Computed values

Task: estimate the DFT (LDA) result for Ga-doped m-Hf0.25Zr0.75O2 (P21/c), 6.25 cat% Ga, with 1.56% compensating O vacancies (unstressed, disorder represented by a single Zr23Hf7Ga2O63 quasirandom cell).
Answer: one third of the trace of the static dielectric tensor at fixed strain 18.9, smallest principal component of the clamped static dielectric tensor 15.9, intermediate principal component of the static permittivity tensor (clamped) 19.7 and highest principal static relative permittivity at constant strain 21.2

Task: estimate the DFT-r2SCAN result for the nearest metal to an H on metal at an O vacancy holding one H (charge +1) in a-GaZnO (Ga:Zn = 1:2) (remark: such values missed their lab check; a learned potential made the glass; some sites include a lasting rearrangement of the glass).
Answer: max abs(C_Q) of ⁷¹Ga for 16 sites with Ga as that atom 35.1 MHz, site-to-site variation (1σ) in the magnitude of the ⁷¹Ga nuclear quadrupole coupling constant C_Q among 16 gallium sites 7.6 MHz, mean ⁷¹Ga NQCC magnitude C_Q, averaged over the 13 sites bonded to 3 O and 1 H 16.9 MHz and mean ⁷¹Ga NQCC magnitude C_Q, averaged over the 3 sites bonded to 4 O and 1 H 18.0 MHz

Q: What does r²SCAN+rVV10 give for a (001) SrTiO3/SrZrO3 perovskite SL (2 and 2 cation planes in turn, stress-free, space group Pmc21) (remark: not checked against measurements)?
A: The maximum O displacement from the ideal position is 0.57 Å.

Task: estimate the RPBE//rev-vdW-DF2 result for Al(CH3)2Cl adsorbed on the Al-terminated Al3Ti(110) surface pre-covered by 8.6 Br nm⁻² (1.4 nm² surface supercell) (remark: the same calculation in rev-vdW-DF2 missed its lab check on clean surfaces; the surface itself rearranges; the layer rearranges into a lower form than its reference; may include a further rebuilding of the surface).
Answer: adsorption energy E_ads (negative = bound) 0.36 eV

Q: What does RPBE on r²SCAN geometries give for vacancy-mediated migration of Pd in purple gold (space group #225) (substituting for Al, as a complex with a vacant Al site) (remark: not checked against measurements)?
A: The solute–vacancy binding energy (positive = attractive) is 0.46 eV.

Task: estimate the optB88-vdW//rev-vdW-DF2 result for H2(ads) → 2 H(ads) on Al/Ir-terminated IrAl(110), I precoverage 4.9 nm⁻² (1.02 nm² surface supercell) (remark: not checked against measurements; it may split as it lands).
Answer: ΔEr (each adsorbed species calculated separately) -0.55 eV

Q: What does HSE06//r²SCAN+rVV10 give for the reaction OH(surface) + HCl(g) → Cl(surface) + H2O(g) on rearranged form of hydroxylated tetragonal SrTiO3(001), SrO-ended, with OH that bridge two Sr and lattice OH, after replacing 3.3 OH per nm² by Cl (1.21 nm² cell) (remark: not checked against measurements)?
A: The average ΔE of reaction over the coverage range from zero to the present coverage is -0.98 eV and the mean energy change of the reaction on going from 1.7 nm⁻² to this coverage is -0.87 eV.

Q: What does r²SCAN-D4//ωB97X-D3(BJ) give for the reactant complex of the gas-phase protolysis Ta((CH3)3CN)(N(CH3)2)3 + N2H4 → Ta((CH3)3CN)(N(CH3)2)2(NH2NH) + HN(CH3)2 (multiplicity = 1) (remark: not checked against measurements)?
A: The H_rel (298 K, separated reactants as zero) is -46.6 kJ mol⁻¹.

Task: estimate the DFT-HSE06 result for a near-interface Si vacancy in SiO2/Si0.75Ge0.25(001) with the Si0.75Ge0.25 strained to match Si (depth in Si0.75Ge0.25 = 7.8 Å relative to interface 1, first-shell neighbours 1×Ge, 3×Si) (remark: one site in one model; shallow levels aren't counted).
Answer: stable charge state at the VBM of Si0.75Ge0.25 0.00 e and stable charge state at the CBM of Si0.75Ge0.25 -2 e

Task: estimate the r²SCAN-D4/SMD//B3LYP-D4 result for HF-mediated Ta–O bond scission in the Ta2O5 model cluster TaO(OH)2-OTaO(OH)2 in water (explicit solvation by 6 further H2O, 1 mol dm⁻³ etchant, mechanism in which the metal first coordinates the new ligand) (remark: this method missed its lab check; the metal has fewer neighbors than in many solids, so may react far more easily than its film; the metal may hold too few waters; ωB97M-V's barriers on metals are below measured ones; forms with a further bridge, which can be much lower, were left out).
Answer: overall free-energy barrier ΔG‡ (25 °C, largest climb from the reactants or any earlier minimum) 61.7 kJ mol⁻¹ and per-bond log10 TST rate (rate in s⁻¹) for 1 M etchant at T = 25 °C 2.0

Q: What does PBEsol ΔSCF on r²SCAN+rVV10 geometries give for an O atom (in a molecule with no bond to the surface; bonded to S; one of 2 alike) of intact adsorbed MeSO3H on TMS-functionalized α-cristobalite SiO2(101) with 2.4 O-TMS and 2.4 OH per nm² (at a coverage of 0.61/nm²) (remark: not checked against measurements; one of several forms of this termination)?
A: The O 1s XPS chemical shift from O bound to S in gas-phase methanesulfonic acid (MSA) is -1.26 eV.

Q: What does DFT-r2SCAN give for dinickel silicide (space group #62) (Co2Si-type, b < a < c, (010)[100] shear, all other stress components relaxed)?
A: The length of the most stretched Ni–Ni bond at 0% shear strain is 2.634 Å, the length of the most stretched Ni–Ni bond at 1.4% shear strain is 2.665 Å, the length of the most stretched Ni–Ni bond at 3.5% shear strain is 2.715 Å, the length of the most stretched Ni–Ni bond at 7% shear strain is 2.830 Å, the length of the most stretched Ni–Ni bond at 10.5% shear strain is 2.967 Å and the length of the most stretched Ni–Ni bond at 11.4% shear strain is 3.015 Å.

Task: estimate the PBEsol on HSE06 geometries result for an O vacancy (charge 0; 1.5 Å into the amorphous SiO2 from the interface at the C face (000-1) of 4H-SiC; nearest its centre are Si at 1.4 Å, Si at 1.5 Å and O at 2.4 Å) in a stack of 4H-SiC with a nitrided SiO2 dielectric on its polar faces (remark: atoms' shifts narrowly missed their lab check; one small model of the interface).
Answer: change in initial-state O 1s binding energy caused by the defect at one atom 2.9 Å from its centre 0.15 eV, change in initial-state C 1s binding energy caused by the defect at one atom 3.0 Å from its centre -0.08 eV, change in initial-state N 1s binding energy caused by the defect at one atom 3.1 Å from its centre 0.11 eV, mean defect-induced chemical shift of the silicon 2p binding energy (initial state, 2 atoms at 3.2 Å from the defect centre) 0.01 eV, change in initial-state Si 2p binding energy caused by the defect at one atom 3.4 Å from its centre -0.12 eV and change in initial-state Si 2p binding energy caused by the defect at one atom 3.6 Å from its centre 0.00 eV

Q: What does DFT-HSE06 give for Se on P's site next to a vacancy of In in zinc-blende InP (space group F-43m) (charge -1, spin 1/2, about Cs symmetry, nucleus: P with 4 In at 2.56 to 2.58 Å, 4.06 Å from the atom with the most spin, mean of 2 alike) (remark: the isotropic part lacks core polarization)?
A: The ³¹P principal hyperfine coupling constant (smallest in magnitude) is 17.0 MHz, the intermediate-magnitude principal value of the ³¹P hyperfine tensor is 17.7 MHz and the ³¹P HFC Azz (principal value of largest magnitude) is 64.4 MHz.

Q: What does harmonic transition-state theory on RPBE//rev-vdW-DF2 give for the elementary step CCHCHC* → 2CHC* on the Ir(100) surface?
A: The log₁₀ of the forward rate constant kf (s⁻¹) at 200 °C is -0.6, the log₁₀ of the forward rate constant kf (s⁻¹) at 300 °C is 1.8, the log₁₀ of the forward rate constant kf (s⁻¹) at 400 °C is 3.5 and the log10 of the site-normalized backward rate constant in s⁻¹ at unit coverages, 300 °C is -1.6.

Q: What does PBEsol on rescaled r²SCAN geometries give for an extra S atom in amorphous TiSi (mean over cells, without zero-point energy) (remark: not checked against measurements; one hop may have a higher saddle; an unconverged hop may be higher; for H in metallic glasses such barriers are mostly above the measured ones; a learned potential made the glass)?
A: The permeability activation energy EΦ per atom referenced to ³S2(g) is 0.18 eV.

Q: What does PBEsol with a finer k-mesh on r²SCAN+rVV10 geometries give for a wurtzite-phase Al0.67Sc0.33N (0001) layer between two grounded Ti-terminated TiN (111) contacts (8 cation planes thick, ordered alloy with zigzag chains of the rarer cation, rock-salt TiN strained to fit the film, abrupt single-domain model, with 1/3 N removed and 1/3 O added for each outermost cation at its top interface, polarized toward the top interface) (remark: the same calculation in HSE06 missed its lab check; the electrode is strained by up to 5.6%)?
A: The conduction-band offset from the electrode Fermi level (P away from the interface) is 0.47 eV, the Schottky barrier for electrons ΦBn (P toward the contact) is 0.65 eV, the hole barrier Φh at the interface with negative bound polarization charge is 2.35 eV and the Φp (P pointing toward the interface) is 2.17 eV.

Task: estimate the one-shot HSE06 on r²SCAN+rVV10 orbitals and geometries result for an isolated TiO2(101) slab of 6 cation layers cleaved from bulk anatase (I41/amd) (2×1 cell, bare, 2 Dy_Ti + 1 V_O per 39 Å² cell, dopants in the second cation layer) (remark: not checked against measurements).
Answer: solution energy (taking up bixbyite Dy2O3 and giving off rutile TiO2) 0.901 eV per Dy

Task: estimate the DFT-r2SCAN result for Cd_Si at the 30° Shockley partial in silicon (space group #227) (Burgers vector 1/6⟨112⟩, line along ⟨110⟩, glide plane (111), core structure: glide set, with its core atoms paired along the line, one defect per 15.4 Å of line) (remark: this method missed its lab check).
Answer: defect–dislocation binding energy at midgap EF, q = 0 at the core and q = -1 in the bulk, positive for attraction 1.16 eV, binding energy to the dislocation in charge state 0 (positive = attractive) 1.24 eV and binding energy to the dislocation in charge state -1 (positive = attractive) 0.95 eV

Task: estimate the rev-vdW-DF2 result for CH3N(CH3)CH2CH2NCH3 adsorbed on the Al-terminated NiAl(100) surface.
Answer: net QTAIM charge on the adsorbate -1.10 e, adsorption-induced work function change at a coverage of one adsorbate per 1.0 nm² -1.42 eV and wavenumber of the stiffest harmonic adsorbate mode 3014 cm^-1

Task: estimate the DD-PBE0 on HSE06 geometries result for the (Mg_Al–F_O) defect complex in θ-aluminium oxide (charge +1, spin 1/2, on the O site with 3 Al at a mean 1.83 Å and the Al site with 6 O at a mean 1.93 Å, about C1 symmetry, nucleus: Al with 6 O at 1.87 to 1.98 Å, 1.98 Å from the atom with the most spin) (remark: HSE06, which gave the structure, may spread the hole too far).
Answer: e²qQ/h of ²⁷Al 5.16 MHz and N↑ − N↓ in the atom's Voronoi cell -0.006 electrons

Q: What does r²SCAN ΔSCF on r²SCAN+rVV10 geometries give for a C atom (bonded to 3 H and C; C-C 1.54 Å; one of 3 alike) of intact adsorbed W(NtBu)2(NMe2)2 on clean (0001) surface of β-Si3N4 (at a coverage of 0.67/nm²) (remark: not checked against measurements; the surface is metastable, as it has a lower form; partly dissociated, with a bond stretched by over 18%)?
A: The core-level C 1s binding-energy shift (relative to C bonded to 3 H and C in gaseous W(NtBu)2(NMe2)2) is 1.14 eV, the initial-state part of the C 1s shift (relative to C bonded to 3 H and C in gaseous W(NtBu)2(NMe2)2) is 2.06 eV and the final-state (screening) part of the C 1s shift (relative to C bonded to 3 H and C in gaseous W(NtBu)2(NMe2)2) is -0.92 eV.

Task: estimate the G0W0@ωB97X-D3(BJ)//ωB97X-D3(BJ) result for gaseous TiCl4(NH3) (name: amminetetrachlorotitanium) (remark: not checked against measurements).
Answer: vertical ionization energy from occupied level 13 (counted from the HOMO, degenerate levels as one) 29.5 eV

Task: estimate the r²SCAN+rVV10 result for the reaction InMe3 → InMe2* + Me* (dissociative adsorption) on TiN(100) clean surface (surface cell area 1.16 nm²) (remark: a structure isn't fully relaxed).
Answer: ΔZPE‡ (transition state minus adsorbed state) -0.03 eV and zero-point energy correction to the transition-state energy relative to the separated reactants -0.02 eV

Q: What does HISS give for the (V_C–Sc_Si) defect complex in 4H-silicon carbide (on a hexagonal C lattice site and a quasi-cubic Si lattice site, total spin moment 0 μB in the -1 charge state and 1 μB in the -2 charge state) (remark: the spin is unsure; a lower electronic state was found; such values missed their lab check)?
A: The reorganisation energy λ for q = -1, starting at the q = -2 equilibrium geometry is 0.53 eV, the Huang–Rhys factor S for relaxation in charge state -1 from the geometry of charge state -2 is 11, the effective phonon energy at charge -1, -1/-2 configuration coordinate is 44 meV, the reorganisation energy λ for q = -2, starting at the q = -1 equilibrium geometry is 0.54 eV, the Huang–Rhys factor S for relaxation in charge state -2 from the geometry of charge state -1 is 11 and the effective phonon energy at charge -2, -1/-2 configuration coordinate is 46 meV.

Q: What does a mean-field microkinetic model on r²SCAN+rVV10//rev-vdW-DF2 (worse than guessing on published processes) give for thermal ALD of Ti5Si3 on Si/Ti-terminated Ti5Si3(0001) from Ti(CH3)2Cp2, then SiH2I2 (doses: 10 Pa for 2 s then 100 Pa for 10 s, with 5 s purges) (remark: this model missed its lab check; the model has no sink for the precursor's carbon, so any that stays limits growth; no growth of Ti5Si3; that may be false, as this functional puts deposition too far uphill)?
A: The net Si GPC at 100 °C is 0.00 atoms/nm² and the net Ti GPC at 100 °C is 0.00 atoms/nm².

Q: What does ωB97M-V/SMD//B3LYP-D4 give for H2O + Si(OH)3-Ge(GeH3)3 (SiGe cluster model) in water, fourth transition state of Si-Ge bond cleavage (3 further explicit waters, in pure water, associative path; at this point: H transfer)?
A: The central Si atomic charge (IAO) is 1.96 e and the charge of the departing Ge atom in the intrinsic atomic orbital basis is -0.31 e.

Task: estimate the r²SCAN ΔSCF result for an O atom (neighbours Ga at 1.83 Å (which has 4 O), Ga at 1.85 Å (4 O), Zn at 1.96 Å (4 O)) in a-GaZnO (Ga:Zn = 2:1) (quenched sample no. 8, free of defects) (remark: not checked against measurements; a learned potential made the glass).
Answer: O 1s core-level binding energy shift relative to the O average in the defect-free film 0.13 eV

Task: estimate the ωB97M-V with measured sublimation enthalpies and rev-vdW-DF2's formation energy of the solid result for the reaction 7 AlH3(N(CH3)3)(g) + 3 [CuCl]3(g) → Cu9Al4(s) + 3 AlCl3(g) + 7 N(CH3)3(g) + 21/2 H2(g) (remark: this method missed its lab check).
Answer: heat of reaction at 298 K (ΔH) -11.47 eV

Task: estimate the DFT-r2SCAN result for tungsten carbide (space group #187) (WC structure, uniaxial tensile stress along [0001] superimposed on a constant 2 GPa hydrostatic tension, stress and strain measured from the hydrostatically prestressed state) (remark: past the first instability in r2SCAN).
Answer: effective elastic modulus of the slowest sound wave at tensile strain ε = 12.5% 158.9 GPa, effective elastic modulus of the slowest sound wave at tensile strain ε = 15% 124.1 GPa and effective elastic modulus of the slowest sound wave at tensile strain ε = 22.5% 45.7 GPa

Q: What does DFT-HSE06 give for As on Mg's site in MgZnSe2 (space group P-4m2) (an ordered alloy) (remark: the host's gap may be too narrow)?
A: The charge-state transition level (2+/1+) referenced to the VBM is 0.45 eV, the charge-state transition level (2+/1+) under the CBM is 2.49 eV, the charge-state transition level (1+/0) referenced to the VBM is 1.99 eV, the charge-state transition level (1+/0) under the CBM is 0.95 eV, the charge-state transition level (0/1-) referenced to the VBM is 2.45 eV and the charge-state transition level (0/1-) under the CBM is 0.49 eV.

Task: estimate the DFT-r2SCAN result for the (V_Nb–Cr_Nb) defect complex in niobium metal (in the most stable geometry along its diffusion pathway).
Answer: site-projected magnetic moment at the solute, μ_solute 2.6 μ_B and difference in total spin moment between the defective and perfect supercells, M(defect) − M(perfect) 2.3 μ_B